Calculated properties

AsGa [F-43m, #216], Ga-site Be at the (111) ISF, defect charge of -1 / r2SCAN (VASP) (remark: not checked against measurements; uncertain by about 0.005 eV from the potential step across the fault) / dopant segregation energy at the site closest to the fault plane, taken from the side of the polar fault with the lower dopant energy, negative values meaning segregation is favored 0.043 eV / dopant segregation energy at the most favorable site near the fault, taken from the side of the polar fault with the lower dopant energy, negative values meaning segregation is favored 0.017 eV
OZn [P63mc, #186], manganese on a zinc site at an I2-type (0001) stacking fault, defect charge of 0 / HSE06 on r2SCAN geometries (remark: not checked against measurements) / segregation energy at the site closest to the fault plane (negative = bound) -0.019 eV
Pt [Fm-3m, #225], Pt-site Li at the (111) ISF / PBEsol on r2SCAN geometries (remark: not checked against measurements) / segregation energy at the site closest to the fault plane (negative = bound) 0.026 eV / ΔE_seg (most favorable site near the fault, negative = segregation favored) -0.046 eV
Ge [Fd-3m, #227], interstitial Ar atom at a coherent twin interface on the (111) plane, defect charge of 0 / HSE06 on r2SCAN geometries (VASP) (remark: not checked against measurements) / E_seg at the most favorable fault site, negative for attraction to the fault -1.421 eV
Zr [P63/mmc, #194], lanthanum on a zirconium site at an I2-type (0001) stacking fault / RPBE on r2SCAN geometries (remark: not checked against measurements) / segregation energy at the site closest to the fault plane (negative = bound) -0.205 eV
BN [F-43m, #216], N vacancy at an intrinsic stacking fault on the (111) plane, defect charge of +1 / PBEsol on r2SCAN geometries (remark: not checked against measurements) / dopant segregation energy at the site closest to the fault plane, taken from the side of the polar fault with the lower dopant energy, negative values meaning segregation is favored 0.257 eV / dopant segregation energy at the most favorable site near the fault, taken from the side of the polar fault with the lower dopant energy, negative values meaning segregation is favored 0.051 eV
Al [Fm-3m, #225], silver on an aluminum site at a coherent twin boundary (CTB) on (111) / r2SCAN (VASP) (remark: not checked against measurements) / segregation energy at the site closest to the fault plane (negative = bound) -0.006 eV / ΔE_seg (most favorable site near the fault, negative = segregation favored) -0.011 eV
CSi [F-43m, #216], Sn substituting for Si at the (110) antiphase boundary, translated along the interface relative to the ideal geometry, total charge 0 / HSE06 on r2SCAN geometries (remark: not checked against measurements; the reference site may not be converged) / segregation energy at the site closest to the fault plane (negative = bound) -0.029 eV / ΔE_seg (most favorable site near the fault, negative = segregation favored) -0.208 eV
CdS [P63mc, #186], tellurium on a sulfur site at an I2-type (0001) stacking fault, defect charge of 0 / r²SCAN (remark: not checked against measurements) / segregation energy at the site closest to the fault plane (negative = bound) -0.026 eV / change in fault energy per 1% of sites, estimated for a dilute random solid solution -0.3 mJ/m²
AlRu [Pm-3m, #221], Fe substituting for Ru at the (110) antiphase boundary, 1/2[1-11] shift, after a sideways translation away from the ideal geometry / r²SCAN (remark: not checked against measurements) / segregation energy at the site closest to the fault plane (negative = bound) 0.291 eV / ΔE_seg (most favorable site near the fault, negative = segregation favored) -0.041 eV
MoSi2 [I4/mmm, #139], aluminum on the molybdenum sublattice at the (110) stacking fault, one half-crystal displaced by 1/4[1-11] relative to the other / r²SCAN (remark: not checked against measurements) / segregation energy at the site closest to the fault plane (negative = bound) -0.184 eV
Rh [Fm-3m], Os on Rh's site at the intrinsic stacking fault on (111) / RPBE on r2SCAN geometries (remark: not checked against measurements) / segregation energy at the site closest to the fault plane (negative = bound) -0.054 eV
Cu [Fm-3m, #225], Ti_Cu at the ESF on the (111) plane / PBEsol on r2SCAN geometries (remark: not checked against measurements) / segregation energy at the site closest to the fault plane (negative = bound) -0.030 eV
GaN [P63mc, #186], Cd_Ga at the ESF on the (0001) plane, defect charge of -1 / HSE06 on r2SCAN geometries (remark: not checked against measurements) / dopant segregation energy at the site closest to the fault plane, taken from the side of the polar fault with the lower dopant energy, negative values meaning segregation is favored 0.185 eV / dopant segregation energy at the most favorable site near the fault, taken from the side of the polar fault with the lower dopant energy, negative values meaning segregation is favored 0.008 eV
Co_Ru in Ru(0001) (site depth 2.1 Å) / rev-vdW-DF2 (remark: this method missed its lab check on pure metals; its moment differs between functionals, so its structure may too; reference state: a lower magnetic state may have been missed) / E_segr from a like site at 4.2 Å depth to this site (negative if exothermic) 0.05 eV
InP [F-43m, #216], Bi substituting for P at the (110) antiphase boundary, translated along the interface relative to the ideal geometry, total charge 0 / r²SCAN (remark: not checked against measurements; the reference site may not be converged) / segregation energy at the site closest to the fault plane (negative = bound) -0.248 eV
NiAl(100) slab with one P atom substituted at the Ni site 1.4 Å below its Al-terminated surface / rev-vdW-DF2 (remark: this method missed its lab check on pure metals; metastable, as the impurity lies over 1 eV lower away from the site) / E_segr from a like site at 4.3 Å depth to this site (negative if exothermic) -0.51 eV
CdTe [F-43m, #216], magnesium on a cadmium site at a coherent twin boundary (CTB) on (111), rotational twin, charge state 0 / r²SCAN (remark: not checked against measurements) / segregation energy at the site closest to the fault plane (negative = bound) -0.002 eV / ΔE_seg (most favorable site near the fault, negative = segregation favored) -0.003 eV / change in fault energy per 1% of sites, estimated for a dilute random solid solution -0.1 mJ/m²
Nb [Im-3m, #229], P substituting for Nb at the unstable stacking fault for 1/2[1-11] slip on (110) / RPBE on r2SCAN geometries (remark: not checked against measurements) / segregation energy at the site closest to the fault plane (negative = bound) -0.470 eV
Ta [Im-3m, #229], interstitial He atom at a coherent twin interface on the (112) plane, after shear displacement parallel to the boundary plane, starting from the ideal structure / PBEsol on r2SCAN geometries (remark: not checked against measurements; may not be converged with the cell's size) / E_seg at the most favorable fault site, negative for attraction to the fault 0.034 eV
AlN [P63mc, #186], interstitially incorporated helium at the prismatic fault with (11-20) habit plane, shift vector 1/2[1-101], supercell charge 0 / PBEsol on r2SCAN geometries (remark: not checked against measurements) / E_seg at the most favorable fault site, negative for attraction to the fault -0.999 eV
substitutional Mo at the Si site 0.6 Å below the Co/Si-terminated CoSi(100) surface / BEEF-vdW on rescaled rev-vdW-DF2 geometries (remark: the same calculation in rev-vdW-DF2 missed its lab check on pure metals) / E_segr from a like site at 4.4 Å depth to this site (negative if exothermic) -0.48 eV
AlSb [F-43m, #216], Sb-site Sn at the (111) ISF, defect charge of -1 / PBEsol on rescaled r2SCAN geometries (VASP) (remark: not checked against measurements; uncertain by about 0.005 eV from the potential step across the fault) / dopant segregation energy at the site closest to the fault plane, taken from the side of the polar fault with the lower dopant energy, negative values meaning segregation is favored 0.008 eV / dopant segregation energy at the most favorable site near the fault, taken from the side of the polar fault with the lower dopant energy, negative values meaning segregation is favored 0.004 eV
Ti_Ni substitutional defect in the first atomic layer of the Ni-terminated δ-Ni2Si(100) surface, cell edges b₀ < a₀ < c₀ / r2SCAN+rVV10 on rescaled rev-vdW-DF2 geometries (remark: the same calculation in rev-vdW-DF2 missed its lab check on pure metals) / E_segr from a like site at 4.4 Å depth to this site (negative if exothermic) -0.28 eV